First-principles data

Sc-Mg-Co compound Sc₂Mg₃Co₂ [Cmmm]; r2SCAN meta-GGA; shear modulus G 36.5 GPa; tensile modulus 90.3 GPa; Poisson's ratio σ 0.24; mass per unit volume 3.44 g/cm3; bulk modulus 56.8 GPa; universal anisotropy index A^U 1.3